{"compound": "NaYF4 (sodium yttrium fluoride)", "space_group": "No. 166", "method": "rVV10", "remark": "doubtful", "harmonic mean of the directional hole effective masses [m_0]": 2.249}